Sc2ZrAlN (P4/mmm) was studied in HSE, where its theoretical band gap equals 0.00 eV.